At the r²SCAN+rVV10 with HSE06 band edges level, the hexagonal AlN (10-10)/NaCl-type NaH (100) heterojunction shows a valence band step from NaH to AlN of 1.36 eV and a conduction band step from NaH to AlN of 2.10 eV.

According to r²SCAN+rVV10, rhombohedral PdCoO₂ (0001) covered by cubic TaIr₃ (111) has an ideal work of separation of 5.69 J m⁻², a shortest distance across the interface of 2.72 Å and a ΔΦ (TaIr₃ relative to PdCoO₂) of 0.817 eV.

At the r²SCAN+rVV10 level, monoclinic GeS₂ (001) covered by fcc Cu (111) shows a shortest distance across the interface of 2.20 Å and an interface dipole potential of -0.169 eV.

At the r²SCAN+rVV10 with HSE06 band edges level, a fluorite-type DyH₂ (110) contact to monoclinic HfS₃ (001) (remark: this method failed a lab check: a barrier's change between two metals on one substrate; 4f levels left out) shows a Schottky barrier to the conduction band of 0.290 eV and a Schottky barrier to the valence band of 1.65 eV.

According to HSE06 + spin-orbit coupling, In0.5Ga0.5Sb/In0.375Al0.625As0.5Sb0.5 on GaSb(001) has a conduction band step from In₀.₅Ga₀.₅Sb to In₀.₃₇₅Al₀.₆₂₅As₀.₅Sb₀.₅ of 0.228 eV, a valence band step from In₀.₃₇₅Al₀.₆₂₅As₀.₅Sb₀.₅ to In₀.₅Ga₀.₅Sb of 0.635 eV, a computed E_g(In₀.₅Ga₀.₅Sb) of 0.328 eV and a computed E_g(In₀.₃₇₅Al₀.₆₂₅As₀.₅Sb₀.₅) of 1.19 eV.

According to r²SCAN+rVV10, Mo0.75W0.25Te2 on WSTe has a binding energy E_b of 17.6 meV Å⁻², an interlayer distance of 3.96 Å and an interface dipole energy of 0.0658 eV.

According to r²SCAN+rVV10, the YOF (0001) (rhombohedral oxyfluoride type)/K (110) interface (remark: this method failed a lab check: a work of adhesion's change between two substrates) has an ideal work of separation of 0.200 J m⁻², a W_adh (upper limit 2 × metal surface energy) of 0.196 J m⁻² and a contact angle (CA) of 61.1 degrees.

At the r²SCAN+rVV10 level, cubic Fe (110) covered by monoclinic NbTe₂ (20-1) shows an ideal work of separation of 1.75 J m⁻², a shortest distance across the interface of 2.53 Å and a ΔΦ (NbTe₂ relative to Fe) of 0.0444 eV.

According to r²SCAN+rVV10, P6/mmm ThNi2(10-10) on Cmcm V2B3(111) has an ideal work of separation of 4.42 J m⁻², a shortest distance across the interface of 1.98 Å and a ΔΦ (ThNi₂ relative to V₂B₃) of -0.391 eV.

According to HSE06, InAl2N3 [Cmc21] has a smallest HSE06 direct gap between the first and second conduction bands near the band edge (up to 5 eV) of 2.37 eV.

At the r²SCAN+rVV10 with HSE06 band edges level, monolayer Cu₂WS₄ stacked on monolayer MoS₂ shows a conduction band step from MoS₂ to Cu₂WS₄ of 0.293 eV.

According to r²SCAN+rVV10, Im-3m W(110) on I4/m Nb5Se4(110) has an ideal work of separation of 2.47 J m⁻², a shortest distance across the interface of 2.48 Å and a ΔΦ (W relative to Nb₅Se₄) of 1.09 eV.